Compound	Space group	Case	Functional	Remark	Result
Ta5Rh	P4/mmm	+2% biaxial strain in the (001) plane	r2SCAN	without LO-TO splitting	highest zone-center phonon frequency 186 cm⁻¹
BeZnS2 (beryllium zinc sulfide)	Pmc21	-	LDA	doubtful: it includes the strain energy of another functional's geometry	energy relative to the I-42d structure 13.01 meV/atom
Os2O5 (osmium oxide)	C2/m	-	PBEsol	-	formation energy -0.9 eV per atom
intermetallic Nb6IrPt	Pm-3	-	TPSS	-	density of states within about 0.4 eV of the Fermi level 0.907 states/eV per atom
LiSeS7	Cm	-	BEEF-vdW	-	volume 23 Å³ per atom
SnMoS4 (tin molybdenum sulfide)	Cm	biaxially strained by +3% in the (100) plane	rVV10	-	lowest optical phonon at the zone centre (negative if imaginary) 57.34 cm⁻¹
intermetallic MgZrPdCu	F-43m	-	r2SCAN	-	formation energy -0.4 eV per atom
ordered ZnSe0.8Te0.2	I-4m2	biaxially strained by +2% in the (100) plane	PBEsol	-	energy relative to the unstrained cell 6.607 meV/atom; mean in-plane stress, positive in tension 2.227 GPa
intermetallic NbRu2	P63/mmc	-	HSE06	-	density of states within about 0.2 eV of the Fermi level 0.738 states/eV per atom
Ca6Al2C	C2/m	-	MACE-MPA-0 (machine-learned potential)	-	volume 29 Å³ per atom
intermetallic NaBeBi	P63/mmc	-	HSE06	-	volume 25 Å³ per atom
ordered ZnGa0.5Al0.5	C2/m	-	r2SCAN	-	formation energy 0.1 eV per atom